w-GaN:Y with Y at 16.7% of cation sites ((0001) film, +1% biaxial strain, one Ga40Y8N48 SQS) was studied in r2SCAN meta-GGA (remark: the same calculation in r2SCAN+rVV10 missed its lab check), where its ε∞,⊥ equals 5.81 and its ε∞,∥ equals 5.85.
Within DFT-LDA, GaN (wurtzite), Sr content 4.17% and Hf content 4.17% of cation sites (unstressed, disorder represented by a single Ga44Sr2Hf2N48 quasirandom cell) (remark: the same calculation in r2SCAN+rVV10 missed its lab check) is found to have an ε∞,⊥ of 5.89 and an ε∞,∥ of 6.09.
GaN (wurtzite), Ca content 16.7% and Zr content 16.7% of cation sites (unstressed, disorder represented by a single Ga32Ca8Zr8N48 quasirandom cell) was studied in r²SCAN+rVV10 (remark: this method missed its lab check), where its ε∞,⊥ equals 5.96 and its ε∞,∥ equals 6.06.
Within DFT-LDA, AlN (wurtzite), Ca content 8.33% and Si content 8.33% of cation sites ((0001) film, -1% biaxial strain, one Al40Ca4Si4N48 SQS) (remark: the same calculation in r2SCAN+rVV10 missed its lab check) is found to have an ε∞,⊥ of 4.63 and an ε∞,∥ of 4.85.
Within r²SCAN+rVV10, AlN (wurtzite), Zn content 4.17% and Zr content 4.17% of cation sites (unstressed, disorder represented by a single Al44Zn2Zr2N48 quasirandom cell) (remark: this method missed its lab check) is found to have an ε∞,⊥ of 4.42 and an ε∞,∥ of 4.65.
Within DFT-LDA, wz-ZnO (unstrained) (remark: the same calculation in r2SCAN+rVV10 missed its lab check) is found to have an ε∞,⊥ of 5.06 and an ε∞,∥ of 5.11.
Within r2SCAN meta-GGA, AlN (wurtzite), Li content 8.33% and Ti content 16.7% of cation sites (unstressed, disorder represented by a single Al36Ti8Li4N48 quasirandom cell) (remark: the same calculation in r2SCAN+rVV10 missed its lab check) is found to have an ε∞,⊥ of 4.94 and an ε∞,∥ of 5.22.
Within r2SCAN meta-GGA, AlN (wurtzite), Zn content 8.33% and Ti content 8.33% of cation sites ((0001) film, -3% biaxial strain, one Al40Zn4Ti4N48 SQS) (remark: the same calculation in r2SCAN+rVV10 missed its lab check) is found to have an ε∞,⊥ of 4.64 and an ε∞,∥ of 5.08.
w-AlN:Gd with Gd at 16.7% of cation sites ((0001) film, 0% biaxial strain, one Al40Gd8N48 SQS) was studied in r2SCAN meta-GGA (remark: the same calculation in r2SCAN+rVV10 missed its lab check), where its ε∞,⊥ equals 4.83 and its ε∞,∥ equals 4.95.
Within DFT (PBEsol), wurtzite AlN with Mg on 16.7% of the cation sites and Ti on 16.7% of the cation sites ((0001) film at 0% biaxial strain, one quasi-random Al32Mg8Ti8N48 cell) (remark: the same calculation in r2SCAN+rVV10 missed its lab check) is found to have an ε∞,⊥ of 5.41 and an ε∞,∥ of 5.80.
Within DFT (PBEsol), w-AlN:Sc with Sc at 41.7% of cation sites ((0001) film, -2% biaxial strain, one Al28Sc20N48 SQS) (remark: the same calculation in r2SCAN+rVV10 missed its lab check) is found to have an ε∞,⊥ of 5.56 and an ε∞,∥ of 5.85.
Within HSE06 hybrid DFT, GaN (wurtzite), Ca content 16.7% and Hf content 16.7% of cation sites (unstressed, disorder represented by a single Ga32Ca8Hf8N48 quasirandom cell) (remark: the same calculation in r2SCAN+rVV10 missed its lab check) is found to have an ε∞,⊥ of 5.37 and an ε∞,∥ of 5.48.
Within DFT-LDA, GaN (wurtzite), Mg content 8.33% and Si content 8.33% of cation sites ((0001) film, -2% biaxial strain, one Ga40Mg4Si4N48 SQS) (remark: the same calculation in r2SCAN+rVV10 missed its lab check) is found to have an ε∞,⊥ of 5.35 and an ε∞,∥ of 5.69.
Within r²SCAN+rVV10, wurtzite Al0.75Sc0.25N with Ca on 8.33% of the cation sites and Ti on 8.33% of the cation sites (stress-free, one quasi-random Al28Sc12Ti4Ca4N48 cell) (remark: this method missed its lab check) is found to have an ε∞,⊥ of 5.26 and an ε∞,∥ of 5.53.
wurtzite AlN with Sr on 8.33% of the cation sites and Sn on 8.33% of the cation sites (stress-free, one quasi-random Al40Sr4Sn4N48 cell) was studied in r²SCAN+rVV10 (remark: this method missed its lab check), where its ε∞,⊥ equals 4.67 and its ε∞,∥ equals 4.85.
Within DFT (PBEsol), wurtzite Al0.75Sc0.25N with Zn on 8.33% of the cation sites and O on 8.33% of the anion sites (stress-free, one quasi-random Al32Sc12Zn4N44O4 cell) (remark: the same calculation in r2SCAN+rVV10 missed its lab check) is found to have an ε∞,⊥ of 5.21 and an ε∞,∥ of 5.45.
Within DFT (PBEsol), wurtzite GaN with Be on 16.7% of the cation sites and Zr on 16.7% of the cation sites (stress-free, one quasi-random Ga32Be8Zr8N48 cell) (remark: the same calculation in r2SCAN+rVV10 missed its lab check) is found to have an ε∞,⊥ of 6.47 and an ε∞,∥ of 6.66.
Within DFT-LDA, wurtzite GaN with Zn on 4.17% of the cation sites and Ti on 4.17% of the cation sites (stress-free, one quasi-random Ga44Zn2Ti2N48 cell) (remark: the same calculation in r2SCAN+rVV10 missed its lab check) is found to have an ε∞,⊥ of 5.86 and an ε∞,∥ of 6.09.
wz-AlN with In on 8.33% of all cation sites, added plane by plane to adjacent (0001) layers (no external stress, supercell composition Al44In4N48) was studied in r2SCAN meta-GGA (remark: the same calculation in r2SCAN+rVV10 missed its lab check), where its ε∞,⊥ equals 4.37 and its ε∞,∥ equals 4.57.
w-Ga0.75Sc0.25N:Gd with Gd at 16.7% of cation sites (unstressed, disorder represented by a single Ga28Sc12Gd8N48 quasirandom cell) was studied in DFT-LDA (remark: the same calculation in r2SCAN+rVV10 missed its lab check), where its ε∞,⊥ equals 6.55 and its ε∞,∥ equals 6.70.
Within r2SCAN meta-GGA, w-GaN:Gd with Gd at 8.33% of cation sites ((0001) film, -1% biaxial strain, one Ga44Gd4N48 SQS) (remark: the same calculation in r2SCAN+rVV10 missed its lab check) is found to have an ε∞,⊥ of 5.58 and an ε∞,∥ of 5.79.
Within r2SCAN meta-GGA, Ti/C co-substituted wurtzite Al0.67Sc0.33N (4.17% of cation sites Ti, 4.17% of anion sites C) (unstressed, disorder represented by a single Al30Sc16Ti2C2N46 quasirandom cell) (remark: the same calculation in r2SCAN+rVV10 missed its lab check) is found to have an ε∞,⊥ of 5.25 and an ε∞,∥ of 5.51.
Within HSE06 hybrid DFT, wurtzite AlN with Mg on 4.17% of the cation sites and Ge on 4.17% of the cation sites (stress-free, one quasi-random Al44Mg2Ge2N48 cell) (remark: the same calculation in r2SCAN+rVV10 missed its lab check) is found to have an ε∞,⊥ of 4.17 and an ε∞,∥ of 4.35.
Within HSE06 hybrid DFT, wurtzite Al0.75Sc0.25N:Zr with 18.8% cation-site substitution and 6.25% of cation sites vacant for charge compensation (unstressed, disorder represented by a single Al24Sc12Zr9N48 quasirandom cell) (remark: the same calculation in r2SCAN+rVV10 missed its lab check) is found to have an ε∞,⊥ of 5.24 and an ε∞,∥ of 5.56.
Within r2SCAN meta-GGA, w-GaN:In with In at 16.7% of cation sites ((0001) film, -1% biaxial strain, one Ga40In8N48 SQS) (remark: the same calculation in r2SCAN+rVV10 missed its lab check) is found to have an ε∞,⊥ of 5.63 and an ε∞,∥ of 5.89.
Within DFT-LDA, wurtzite Al0.67Sc0.33N with P on 4.17% of the anion sites (stress-free, one quasi-random Al32Sc16P2N46 cell) (remark: the same calculation in r2SCAN+rVV10 missed its lab check) is found to have an ε∞,⊥ of 5.60 and an ε∞,∥ of 6.08.
w-Al0.75Sc0.25N:La with La at 8.33% of cation sites ((0001) film, -1% biaxial strain, one Al32Sc12La4N48 SQS) was studied in r²SCAN+rVV10 (remark: this method missed its lab check), where its ε∞,⊥ equals 5.28 and its ε∞,∥ equals 5.41.
Within r²SCAN+rVV10, w-Al0.75Sc0.25N:Y with Y at 8.33% of cation sites ((0001) film, -1% biaxial strain, one Al32Sc12Y4N48 SQS) (remark: this method missed its lab check) is found to have an ε∞,⊥ of 5.03 and an ε∞,∥ of 5.20.
wz-AlN (unstrained) was studied in DFT (PBEsol) (remark: the same calculation in r2SCAN+rVV10 missed its lab check), where its ε∞,⊥ equals 4.54 and its ε∞,∥ equals 4.77.
Within DFT (PBEsol), GaN (wurtzite), Li content 12.5% and Ta content 12.5% of cation sites (unstressed, disorder represented by a single Ga36Li6Ta6N48 quasirandom cell) (remark: the same calculation in r2SCAN+rVV10 missed its lab check; the gap is narrow, which makes responses unsure) is found to have an ε∞,⊥ of 6.65 and an ε∞,∥ of 7.18.
w-GaN:Sc with Sc at 12.5% of cation sites (unstressed, disorder represented by a single Ga42Sc6N48 quasirandom cell) was studied in r2SCAN meta-GGA (remark: the same calculation in r2SCAN+rVV10 missed its lab check), where its ε∞,⊥ equals 5.53 and its ε∞,∥ equals 5.69.
wurtzite AlN with 6.25% Be on the cation sublattice compensated by V_N on 2.08% of N sites (unstressed, disorder represented by a single Al45Be3N47 quasirandom cell) was studied in r2SCAN meta-GGA (remark: the same calculation in r2SCAN+rVV10 missed its lab check), where its ε∞,⊥ equals 4.21 and its ε∞,∥ equals 4.42.